Compound, Symmetry, System, Theory, Cell volume per atom [A^3/atom]
Li₄RhO₄, I4/m, -, BEEF-vdW, 10.7
VZnGa₂, I-4m2, uniaxial strain ε = +1.2% along [001], PBEsol, 14.2